1. ZrV2S3Se3 [P3m1]: rVV10 average DOS within approximately ±0.2 eV of the Fermi level 0.433 states/eV per atom, spin polarization near EF 71.65 %, largest local magnetic moment (spin contribution) 1.144 Bohr magnetons
2. Tl3RbS2 [P-4m2], at 0.5 GPa: DFT-r2SCAN average DOS within approximately ±0.2 eV of the Fermi level 0.017 states/eV per atom
3. ordered AuIn0.5Al1.5 [P-4m2]: MS2 average DOS within approximately ±0.2 eV of the Fermi level 0.288 states/eV per atom
4. ZrWCoSi2 [I-4m2], -3% biaxial strain parallel to (110): DFT-PBEsol average DOS within approximately ±0.2 eV of the Fermi level 0.843 states/eV per atom, spin polarization near EF -25.23 %, largest local magnetic moment (spin contribution) 0.635 Bohr magnetons, energy difference ΔE with respect to the unstrained lattice 28.83 meV per atom, direction-averaged in-plane stress σip (positive for tension) -10.38 GPa
5. hcp Ba [P63/mmc], started as hcp: OFR2 average DOS within approximately ±0.2 eV of the Fermi level 1.682 states/eV per atom, total energy with respect to the body-centered cubic phase 24.63 meV per atom
6. WN [Pm-3m]: DFT-r2SCAN average DOS within approximately ±0.2 eV of the Fermi level 0.257 states/eV per atom, polarization-averaged intraband plasma energy 5.527 eV, direction-averaged ρλ 11.75 10⁻¹⁶ Ω m²
7. CaLaMg4 [Imm2], in the CaLaIn4 lattice: vdW-DF2 average DOS within approximately ±0.2 eV of the Fermi level 1.225 states/eV per atom
8. ZrGa7 [Fm-3m]: GAM (remark: doubtful) average DOS within approximately ±0.2 eV of the Fermi level 0.456 states/eV per atom